Computed values

Cl substituting for Al at the (101)[010] symmetric tilt grain boundary in θ-CuAl<sub>2</sub>, solute concentration per unit boundary area: 1.08 nm⁻²
functional: r²SCAN
remark: a lower structure of the clean boundary exists
shortest Cl-Al distance: 2.39 Å
shortest Cl-Cu distance: 2.94 Å
expansion normal to the boundary, relative to the clean one: 0.09 Å